First-principles data

[PBEsol ΔSCF on HSE06 geometries] model 2 of the GeO2/Ge(001) interface, mean line of the regular Ge atoms inside the Ge in a stack (remark: one small model of the interface): difference of the Ge 2p binding energy from that of gaseous GeH4 (the solid's counted from the valence band maximum of Ge, and the gas's from the vacuum level) = -7.23 eV
[PBEsol ΔSCF on HSE06 geometries] SiO2 on unstrained Si0.75Ge0.25(001), mean line of the regular Ge atoms inside the Si0.75Ge0.25 in a stack (remark: one small model of the interface; the alloy is an ordered stand-in): Ge 2p ΔBE, solid (vs. Si0.75Ge0.25 VBM) minus GeH4 gas (vs. vacuum level) = -7.59 eV